Simulation summary

indium gallium nitride (InGa2N3) in Cmc2_1, (100)-oriented surface, outermost layer N, subsurface Ga, from the bulk band edges
functional: HSE06
electron affinity χ: 4.5 eV

Hf2 S6 Te1 in C2/m, Al substitutional on Hf, in the growth that favours it most
functional: r2SCAN+rVV10 with HSE06 band edges
remark: further charges may be stable
formation energy in the -1 charge state with the Fermi level at the valence band maximum: 1.09 eV

orthorhombic calcium difluoride, Na substitutional on Ca
functional: r2SCAN with HSE06 band edges
remark: further charges may be stable
zero-phonon line for electron capture in charge state 0: 7.49 eV
relaxation energy E_rel (electron capture, initial charge 0): 2.83 eV
⟨ħω⟩ (e⁻ capture, initial q = 0): 52 meV
S (Huang–Rhys, lower bound) for e⁻ capture at q = 0: 54.3
classical activation energy for non-radiative electron capture by a centre of charge 0: 1.92 eV
photoluminescence peak energy for radiative recombination of a conduction-band electron with the defect in charge state 0: 4.66 eV

SrHfSi3O9 in P-6c2, N on O's site, site 6k at 0.42 0.29 0.25, in the growth that favours it most
functional: r2SCAN with HSE06 band edges
remark: further charges may be stable
formation energy in the 0 charge state with the Fermi level at the valence band maximum: 2.43 eV
formation energy in the -1 charge state with the Fermi level at the valence band maximum: 5.12 eV

YSi3N5 in P212121, interstitial Si, in the growth that favours it most
functional: r2SCAN with HSE06 band edges
formation energy in the -2 charge state with the Fermi level at the valence band maximum: 12.92 eV

c-trizirconium tetranitride in I-43d, Al substitutional on Zr
functional: r2SCAN with HSE06 band edges
trap level Et − Ev (−/+): 0.19 eV
trap depth Ec − Et (−/+): 1.37 eV

hexagonal lanthanum(III) oxide, Sr substitutional on La paired with the H interstitial
functional: PBE0
trap level Et − Ev (2−/0): 3.90 eV

mercury beryllium selenide (HgBeSe2) in Pna2_1, Li substitutional on Be, in the growth that favours it most
functional: r2SCAN with HSE06 band edges
remark: further charges may be stable
formation energy with the Fermi level at midgap: 0.15 eV

intermetallic Rh2TiAl in I4/mmm, (001)-oriented surface, outermost layer half a layer of Rh, subsurface TiAl
functional: r²SCAN
workfunction: 4.4 eV

chalcopyrite CuGaTe2 in I-42d, (101) surface, ending in Te over Ga, from the bulk band edges
functional: r2SCAN+rVV10
electron affinity χ: 4.0 eV

Ba3Sn5 in Cmcm, (111) surface, ending in Ba over Ba and Sn
functional: r²SCAN
direction-averaged surface stress (tensile positive): 0.2 N/m

CaSeO4 (calcium selenate) in I4_1/a, Li substitutional on Ca
functional: HSE06
trap level Et − Ev (−/+): 1.14 eV
trap depth Ec − Et (−/+): 4.64 eV

TiSn9O20 in C2/m, Cl on O's site, site 4i at 0.06 0 0.25
functional: r2SCAN with HSE06 band edges
remark: further charges may be stable
PL FWHM (300 K, hole capture, initial charge 0): 0.60 eV

bixbyite scandium(III) oxide, O vacancy defect
functional: r²SCAN
remark: at or just beyond a band edge in HSE06
trap level Et − Ev (2−/−): 4.87 eV

LiNbO3-type lithium metatantalate, O self-interstitial, in the growth that favours it most
functional: r2SCAN with HSE06 band edges
formation energy with the Fermi level at midgap: 2.99 eV

scheelite zirconium orthogermanate, O self-interstitial
functional: r2SCAN with HSE06 band edges
zero-phonon line for electron capture in charge state +1: 4.67 eV
relaxation energy E_rel (electron capture, initial charge +1): 1.02 eV
⟨ħω⟩ (e⁻ capture, initial q = +1): 66 meV
S (Huang–Rhys, lower bound) for e⁻ capture at q = +1: 15.5
classical activation energy for non-radiative electron capture by a centre of charge +1: 3.24 eV
photoluminescence peak energy for radiative recombination of a conduction-band electron with the defect in charge state +1: 3.65 eV

SrSn2Se3 in Immm, (001) surface, ending in SnSe over SrSe, from the bulk band edges
functional: r2SCAN+rVV10
electron affinity χ: 4.5 eV

CaIrO3 (calcium iridate) in Pnma, neutral Ca vacancy defect, Ca-rich
functional: r²SCAN
ΔEf without atomic relaxation: 7.76 eV
total moment difference (final − initial): 2.1 μB

lithium europium iridium oxide (LiEu2IrO6) in P2_1/c, (011)-oriented surface, outermost layer 2 Li, subsurface O
functional: r²SCAN
workfunction: 3.3 eV

barium platinum titanium oxide (Ba4PtTi2O10) in Cmce
functional: r2SCAN with HSE06 band edges
remark: only lower bounds
p-type Fermi-level pinning energy relative to the valence band maximum: 0.43 eV
EC − EF at the n-type dopability limit: 1.39 eV

tetragonal potassium hydrogen fluoride, Cu interstitial
functional: DD-RSH-CAM
remark: further charges may be stable
trap level Et − Ev (2+/3+): 0.78 eV
trap depth Ec − Et (2+/3+): 13.25 eV
trap level Et − Ev (+/2+): 8.28 eV
trap depth Ec − Et (+/2+): 5.75 eV
trap level Et − Ev (0/+): 10.83 eV
trap depth Ec − Et (0/+): 3.20 eV

CuAu-type NiPt, (001)-oriented surface, outermost layer Pt, subsurface Ni
functional: r²SCAN
workfunction: 5.5 eV

α-tin difluoride, (10-1)-oriented surface, outermost layer F, subsurface Sn
functional: r²SCAN
γ_surf: 0.3 J/m^2

tungsten molybdenum selenide (WMo2Se6) in P-6m2, (0001)-oriented surface, outermost layer Se, subsurface Mo, Se and Se, from the bulk band edges
functional: HSE06
electron affinity χ: 3.9 eV